DFT results

[optB88-vdW//rev-vdW-DF2] reaction MoH2Cp2* → MoH2(Cp)* + (Cp)* on Si-terminated Mo5Si3(110) (remark: the same calculation in rev-vdW-DF2 missed its lab check; the saddle has no imaginary mode on a rigid slab; DFT didn't follow the whole path): Ea from the adsorbed reactant = 0.30 eV, apparent activation energy relative to the gas-phase reactant = -1.34 eV
[r2SCAN+rVV10//rev-vdW-DF2] (CH3)3CNH2* → (CH3)3CNH* + H* on Mo(110) precovered with 3.6 N(CH3)2/nm², slab cell with a surface area of 1.12 nm² (remark: the same calculation in rev-vdW-DF2 missed its lab check on clean surfaces' barriers; the layer rearranges into a higher form than its reference, and a lower one may exist): Ea from the adsorbed reactant = 0.77 eV, apparent activation energy relative to the gas-phase reactant = 0.47 eV, ETS(covered) − ETS(clean), both relative to the gas phase = 1.28 eV
[optB88-vdW//rev-vdW-DF2] reaction Si2Cl6* → 2 SiCl3* on Si-terminated tetragonal MoSi2(112) precovered with 3.2 N(CH3)2 per nm², slab cell with a surface area of 1.24 nm² (remark: the same calculation in rev-vdW-DF2 missed its lab check on clean surfaces' barriers; DFT didn't follow the whole path; further bonds break past the saddle): Ea from the adsorbed reactant = 1.65 eV, apparent activation energy relative to the gas-phase reactant = 0.84 eV
[RPBE//rev-vdW-DF2] reaction Ru(dmbd)(CO)3* → Ru(CH3C(CH2)C(CH2)CH2)(CO)3* + H* on Ru(10-15) precovered with 1.2 dmbd per nm², 1.69 nm² cell, dmbd: 2,3-dimethylbutadiene (remark: an adsorbed state may be short-lived): Ea from the adsorbed reactant = 1.14 eV
[optB88-vdW//rev-vdW-DF2] the reaction CH2C(O)CHC(CH)O* → CH2CCHC(CH)O* + O* on Al/Ru-terminated RuAl(110) (remark: the same calculation in rev-vdW-DF2 missed its lab check): Ea from the adsorbed reactant = 0.88 eV
[optB88-vdW//rev-vdW-DF2] the reaction H2O2* → OOH* + H* on Rh(111) precovered with 1.3 hfac per nm², 1.57 nm² cell, hfac: hexafluoroacetylacetonate (remark: the same calculation in rev-vdW-DF2 missed its lab check on clean surfaces' barriers; an adsorbed state may be short-lived; only an estimate, as no saddle converged; a reactant or product has no intact minimum): Ea from the adsorbed reactant = 0.98 eV
[RPBE//rev-vdW-DF2] decomposition of SiHC(CH3)(NCH3)2* into SiC(CH3)(NCH3)2* and H* over Ni/Si-terminated NiSi(010) (lattice constants ordered b < a < c) (remark: the surface itself rearranges): Ea from the adsorbed reactant = 0.45 eV
[RPBE//rev-vdW-DF2] the reaction CH2NH* → CH2* + NH* on Co/Si-terminated CoSi2(110): Ea from the adsorbed reactant = 1.06 eV, apparent activation energy relative to the gas-phase reactant = -0.26 eV
[optB88-vdW//rev-vdW-DF2] the reaction CH3C(C)NCCHN* → CH3C(C)NC* + HCN* on Al/Co-terminated CoAl(110) precovered with 3.3 AlCl per nm², 0.91 nm² cell (remark: the same calculation in rev-vdW-DF2 missed its lab check on clean surfaces' barriers; the barrier may be too high, as the path starts above the reactants' lowest state): Ea from the adsorbed reactant = 1.37 eV, reverse reaction barrier with respect to separately adsorbed products = 2.08 eV, ETS(covered) − ETS(clean), both relative to the gas phase = -0.05 eV
[r2SCAN+rVV10//rev-vdW-DF2] surface reaction CCCHO_ads → CHCC_ads + O_ads on single-crystal Ir(100) (remark: the same calculation in rev-vdW-DF2 missed its lab check): Ea from the adsorbed reactant = 0.96 eV
[r2SCAN+rVV10//rev-vdW-DF2] reaction AlH(CH3)Cl* → AlHCl* + CH3* on Al/Cu-terminated θ-CuAl2(101) (remark: the same calculation in rev-vdW-DF2 missed its lab check): Ea from the adsorbed reactant = 0.38 eV, apparent activation energy relative to the gas-phase reactant = -1.26 eV
[RPBE//rev-vdW-DF2] the reaction Pt(CH3)3(Cp)* → Pt(CH3)3* + (Cp)* on Si-terminated PtSi(011) (axes b < a < c) precovered with 17.7 Pt per nm², 1.58 nm² cell (remark: an adsorbed state may be short-lived; the barrier may be far too high, as the path may not begin at the reactant's lowest pose; the surface itself rearranges): Ea from the adsorbed reactant = 0.72 eV
[rev-vdW-DF2] reaction Ni(iPr-amd)2* → Ni(iPr-amd)* + iPr-amd* on Al/Ni-terminated NiAl(110) precovered with 4.9 C2H5 per nm², 1.64 nm² cell, iPr-amd: N,N'-diisopropylacetamidinate (remark: this method missed its lab check on clean surfaces' barriers; the barrier may be too high, as the path starts above the reactants' lowest state): Ea from the adsorbed reactant = 3.16 eV, apparent activation energy relative to the gas-phase reactant = 2.23 eV
[optB88-vdW//rev-vdW-DF2] reaction Ti(CH3)2Cp2* → Ti(CH3)Cp2* + CH3* on Si/Ti-terminated C54-TiSi2(131) (axes a < b < c) (remark: the same calculation in rev-vdW-DF2 missed its lab check; the barrier may be too low, as DFT didn't follow the whole path): Ea from the adsorbed reactant = 0.39 eV, apparent activation energy relative to the gas-phase reactant = -1.56 eV
[r2SCAN+rVV10//rev-vdW-DF2] SiH3CH3* → SiH2CH3* + H* step on a CoSi(100) slab with Co/Si termination and 2.6 acac per nm² already adsorbed, 1.56 nm² cell, acac: acetylacetonate (remark: the same calculation in rev-vdW-DF2 missed its lab check on clean surfaces' barriers; the slab's lower magnetic state isn't used): Ea from the adsorbed reactant = 0.02 eV, reverse reaction barrier with respect to separately adsorbed products = 0.09 eV